Calculated properties

crystal  symmetry  case  method  remark  result  lab value
BiMnGaO5  P-1, #2  -  r2SCAN+U  the magnetic order is undecided  largest local moment 2.63 μ_B; magnetic polarization J 0.37 T  -
YBeSi  P63/mmc  -  DFT-PBEsol  -  formation energy per atom -0.7 eV per atom  -
PdIn  Pm-3m  -  DFT (r2SCAN)  -  density 10.52 g/cm^3; E_hull (compound itself excluded from the hull) 7 meV per atom; cohesive energy per atom 3.81 eV per atom; density of states at the Fermi level 0.31 per eV per atom  -
tellurium disulfide  P-3m1, #164  -  HSE06+D3  -  average volume per atom 23 Å³ per atom  -
Mg4CdSb10  I41  -  r2SCAN+rVV10  -  formation energy per atom -0.2 eV per atom  -
Ca3YCu4O8  I4/mmm, #139  -  r2SCAN, for the best-conducting or the mean polarisation  -  photon energy at which the imaginary part of the interband dielectric function reaches 1 (highest-conductivity polarization or polarization average) 0.36 eV; lowest plasmon energy for the most conductive or the average polarisation 2.16 eV  -
GaGeAs2  P-3m1, #164  -  r2SCAN+rVV10  -  calculated min. direct gap 0.14 eV  -
silver monochloride  P63/mmc, #194  -  DFT (r2SCAN)  -  static dielectric constant ε0 9  AgCl (Fm-3m): static permittivity = 12.3 (at 2 MHz)
Cs4Zn2SnGeTe8  F222, #22  -  Boltzmann equation in r2SCAN+rVV10  -  ratio of coherence conductivity κc to total lattice thermal conductivity κL at 300 K (BTE with the r2SCAN functional) 25.69 %; κL,max/κL,min at 300 K (r2SCAN, BTE) 2.45; smallest principal value of the lattice thermal conductivity tensor at 300 K from the Boltzmann transport equation with r²SCAN 0.29 W/(m·K); mean ratio of phonon line width to phonon frequency at 300 K (DFT-BTE, r2SCAN) 4.10 %; direction-averaged lattice thermal conductivity κL at 300 K from dispersion-corrected r2SCAN 0.43 W/(m·K)  -
Mg3W3Si4O10S6F2  P1  -  r2SCAN+rVV10  -  density 4.82 g/cm^3; E_hull (compound itself excluded from the hull) 9 meV per atom; cohesive energy per atom 5.99 eV per atom  -
W2RhPt3  Cm, #8  -  Ziman's formula (on r2SCAN's electron-phonon coupling, with PBEsol's spin-orbit correction)  -  relative increase in electron-phonon resistivity with temperature at 300 K in r²SCAN (spin-orbit correction included, if any) 0.357 % per K  -
LiUF6  R-3, #148  -  r2SCAN+U  -  average volume per atom 14 Å³ per atom  -
YBiHf2O7  Cc, #9  -  hybrid DFT (HSE06)  -  calculated band gap 5.0 eV  -
MgHfAuB3  P-3m1, #164  -  DFT (r2SCAN)  -  compression modulus 163 GPa  -
FeRuTe2Se2  Pm, #6  -  Meep, on r2SCAN+rVV10 with the gap of HSE06  -  extinction ratio of the wire-grid polariser at a wavelength of 365 nm 57.0 dB; wire-grid transmittance T at λ = 365 nm 56 %  -
Ho5Fe18CoAs12  P-62m, #189  -  DFT (r2SCAN)  -  density 8.42 g/cm^3; E_hull (compound itself excluded from the hull) 105 meV per atom; density of states at the Fermi level 0.43 per eV per atom  -
ZrRuPo  F-43m, #216  -  DFT (r2SCAN)  -  total magnetic moment per atom 0.0 Bohr magnetons per atom  -
KCoMn2O6  Cmcm, #63  -  r2SCAN+U  -  compression modulus 71 GPa  -
DySi3O  P-3m1, #164  temperature: 300  r2SCAN+rVV10  -  isotropic average of the lattice thermal conductivity tensor at 300 K without isotopic disorder (phonon Boltzmann equation, r2SCAN meta-GGA) 17.41 W/(m·K); four-phonon scattering rate of heat-carrying phonons normalized to their total rate at 300 K (Boltzmann equation, r2SCAN functional) 4.4 %; mean free path above which phonons carry half of the heat at 300 K (Boltzmann transport, r²SCAN) 41.6 nm  -
TaNb6Al  Pm-3, #200  (312) surface  DFT (r2SCAN)  -  surface energy 2.5 J m-2  -
Hg2As3P  C2  (021) surface  DFT (r2SCAN)  -  surface energy 0.4 J m-2  -
SrSm2Se4  I-42d, #122  -  HSEsol  -  average volume per atom 25 Å³ per atom  -
NH4GaSiO4  Pna21  -  DFT (r2SCAN)  -  total magnetic moment per atom 0.0 Bohr magnetons per atom  -
LiPr4Ga12  Im-3m, #229  -  DFT (r2SCAN)  4f moments left out  total magnetic moment per atom 0.0 Bohr magnetons per atom  -